## SiHOH(ads) → OH(ads) + SiH(ads) on Mo(110)
r2SCAN+rVV10//rev-vdW-DF2 results
remark: the same calculation in rev-vdW-DF2 missed its lab check
activation energy (E$_a$) relative to the adsorbed reactant state: 0.75 eV